Computed values

DFT (r2SCAN) gives Cl_O-doped MgZnO2 (Pmc21) at 6.25% site fraction, 2.6×10²¹ Cl/cm³ (ordered alloy, periodic array of neutral dopants, site beside 2 Mg and 2 Zn, at the undoped r2SCAN lattice, site symmetry m, no spin-orbit coupling) (remark: not checked against measurements; another form is close in energy, and other methods may prefer it) a dopant scattering potential for electrons (rms matrix element times cell volume, between states 0.96 Å⁻¹ apart and 1.88 eV from the band edge) of 25 eV Å³.
r²SCAN ΔSCF on r²SCAN+rVV10 geometries gives an Al atom (bonded to 2 C, and to F of the surface) of intact adsorbed AlMe3 on fluorinated m-HfO2(-111) at a coverage of 18.3 F atoms nm⁻² (surface coverage 0.76 nm⁻²) (remark: not checked against measurements; the surface is metastable, as it has a lower form; partly dissociated, with a bond stretched by over 18%; at best metastable, as a reacted form is lower; a bond of the surface opens) a core-level Al 2p3/2 binding-energy shift (relative to Al bonded to 3 C in gaseous AlMe3) of 1.08 eV, an initial-state part of the Al 2p3/2 shift (relative to Al bonded to 3 C in gaseous AlMe3) of 2.18 eV and a final-state (screening) part of the Al 2p3/2 shift (relative to Al bonded to 3 C in gaseous AlMe3) of -1.10 eV.
r²SCAN+rVV10 gives the reaction O-SnMe(NMe2)2* + NH3 → O-SnMe(NH2)(NMe2)* + HNMe2 (co-reactant's ligand exchange; following O-H* + SnMe(NMe2)3 → O-SnMe(NMe2)2* + HNMe2; the grafted Sn is bonded to one O of the surface) on α-cristobalite SiO2(101) surface with 4.9 single silanol groups/nm² (1.63 nm² supercell) (remark: charges from the smooth valence density) a Bader charge of the reacting O atom at the transition state of -1.52 e and a Bader charge of the reacting Sn atom at the transition state of 2.10 e.
G0W0@ωB97X-D3(BJ)//ωB97X-D3(BJ) gives gaseous Si(OtBu) (name: (tert-butoxo)silicon) (remark: not checked against measurements) a binding energy of occupied level 7 (counted from the highest, with levels of like energy grouped) of 13.0 eV, a binding energy of occupied level 8 (counted from the highest, with levels of like energy grouped) of 13.5 eV, a binding energy of occupied level 9 (counted from the highest, with levels of like energy grouped) of 14.1 eV, a binding energy of occupied level 10 (counted from the highest, with levels of like energy grouped) of 14.5 eV, a binding energy of occupied level 11 (counted from the highest, with levels of like energy grouped) of 14.8 eV and a binding energy of occupied level 12 (counted from the highest, with levels of like energy grouped) of 15.8 eV.
HISS gives interstitial F in amorphous Ga-Zn-O with an Ga/Zn atomic ratio of 2/1 (site where it relaxes to a fluoride ion in charge state -1, F coordinated to two Zn atoms at 1.87 and 2.02 Å, E_F at the CBM, relative to ½F2) (remark: a learned potential made the glass; not checked against measurements; one site in one model; includes a lasting rearrangement of the glass) a formation energy (charge -1) of -5.27 eV.
RPBE//rev-vdW-DF2 gives AlH(MeCp) adsorbed on Al-terminated D023-ZrAl3(110) (remark: the same calculation in rev-vdW-DF2 missed its lab check) a formation energy (against Al(s), CH4(g) and H2(g)) of 6.66 eV.
RPBE//r²SCAN+rVV10 gives the reaction Ga* + iPrOH(g) → Ga(OiPr)* + H* (on O) at a top Ga atom (originally bonded to 3 O) on bare β-Ga2O3(010) (1.37 nm² cell) (remark: not checked against measurements; a state may be metastable; the surface is metastable, as it has a lower form) a reaction energy of the ligand's uptake of -2.33 eV.
DFT (r2SCAN) gives an O atom (bonded to 2 In and 1 Ga; to 1 In and 2 Ga without the defect; 3.10 Å from the defect) at interstitial H (charge -1; as H on metal; nearest metals In at 1.8 Å, In at 2.1 Å, Zn at 3.0 Å, In at 3.1 Å and In at 3.4 Å) in amorphous In-Ga-Zn oxide (In:Ga:Zn = 4:1:1) (remark: not checked against measurements; a learned potential made the glass; usually not the lowest form at this charge; without the cell's charged background, about 0.2 eV higher per unit of positive charge; with the core hole its sign may differ) an initial-state O 1s binding-energy shift (relative to its element's mean in the defect-free film) of 0.10 eV and an initial-state O 1s binding-energy shift (relative to the same atom without the defect) of 0.17 eV.
RPBE//rev-vdW-DF2 predicts that O2 adsorbed on the Ir(211) surface with 1.6 preadsorbed Cp ligands per nm² (surface cell area 1.82 nm²) (remark: the same calculation in rev-vdW-DF2 missed its lab check on clean surfaces) has an adsorption energy (negative if bound) of -2.00 eV.
DFT (r2SCAN) predicts that silver interstitial in hydrogenated SiCN glass, 39 at.% hydrogen (total charge -1, E_F halfway between the band edges, sample mean over cells with the metal at each cell's lowest-energy site) (remark: not checked against measurements; the glass is a bond-switching model) has a solution energy (against bulk Ag) of 1.86 eV and a solution energy (against a free Ag atom) of -1.02 eV.
ωB97X-D3(BJ) gives the transition state of the gas-phase ligand exchange TaH3Cp2 + AlCl3 → TaH3CpCl + AlCpCl2 (2-step reaction in the singlet state, step 1) a magnitude of the imaginary frequency of 87 cm-1 and a total Hirshfeld charge on the first reactant's atoms of 0.26 e.
binary-encounter-Bethe (BEB) theory on G0W0 levels//ωB97X-D3(BJ) predicts that gaseous InCl(PH3) (name: chloro(phosphine)indium) (remark: not checked against measurements) has an electron energy at the peak of the ionization cross section of 63 eV.